Mg$_2$Ni$_3$Si Laves phase, geometry optimized at the r²SCAN level
functional: LAK
specific Sharvin conductance, (0001) plane: 0.687 ×10¹⁵ S/m²
specific Sharvin conductance, (10$\bar{1}$0) plane: 0.347 ×10¹⁵ S/m²
specific Sharvin conductance, (11$\bar{2}$0) plane: 0.339 ×10¹⁵ S/m²
specific Sharvin conductance, (10$\bar{1}$1) plane: 0.365 ×10¹⁵ S/m²

(010) surface of β-Ga$_2$O$_3$, hydroxylated with 5.8 terminal and 5.8 bridging OH groups per nm², following replacement of 5.8 of these groups per nm² with fluorine atoms, in-plane supercell area: 1.37 nm2
functional: RPBE//r2SCAN+rVV10
change in the vacuum level from the unmodified surface, with potentials aligned deep in the slab: 1.39 eV

the gas-phase dissociation GaEtCl2 → GaEtCl + Cl
functional: r2SCAN-D4//ωB97X-D3(BJ)
remark: not checked against measurements
BDE(0 K): 4.32 eV

N_O defect in a-In-Zn-O (In/Zn = 1/3), O site, pre-defect nearest-neighbor distances 1.93 Å (Zn), 1.96 Å (Zn), 2.17 Å (In), 2.19 Å (Zn)
functional: r2SCAN meta-GGA
remark: a learned potential made the glass; not checked against measurements, and a related check on crystals missed; one site in one model
O vacancy filling energy relative to ½N$_2$ (q = 0 empty, q = -1 filled, E$_F$ at the CBM, negative if exothermic): 0.21 eV
O vacancy filling energy relative to ½N$_2$ (q = +2 empty, q = -1 filled, E$_F$ at the CBM, negative if exothermic): 1.33 eV